When monoclinic Sr3LaCuMn2O9 (Cm) is calculated with r2SCAN+U, the ΔH_f is -2.6 eV/atom. We ran r²SCAN on monoclinic SrLa3Mn4Sn4 (Pm) and found that its ΔH_f is -0.6 eV/atom. We ran r²SCAN on monoclinic Ag3Cd2In (P2/c) and found that its ΔH_f is -0.1 eV/atom. We ran r2SCAN+rVV10 on Bi2HfO4S (Pc) and found that its ΔH_f is -2.1 eV/atom. We ran r²SCAN on ScTc2 (P63/mmc) and found that its ΔH_f is -0.3 eV/atom. When Rb10Pt9S14 (P63/mmc) is calculated with r²SCAN, the ΔH_f is -0.9 eV/atom. When orthorhombic Ca4GaSn3 (Pmm2) is calculated with r²SCAN, the ΔH_f is -0.7 eV/atom. When tetragonal MgGeP2 (I-42d) is calculated with r²SCAN, the ΔH_f is -0.4 eV/atom. When monoclinic Na2Co2GeO6 (C2/m) is calculated with r²SCAN, the ΔH_f is -1.7 eV/atom. When rhombohedral Ra4ZrTi2SnO12 (R-3m) is calculated with HSE06, the ΔH_f is -2.9 eV/atom. When cubic Ta4CN3 (Pm-3m) is calculated with r²SCAN, the ΔH_f is -0.9 eV/atom. When tetragonal PbSn2Po2Te (I4/mmm) is calculated with r2SCAN+rVV10, the ΔH_f is -0.3 eV/atom.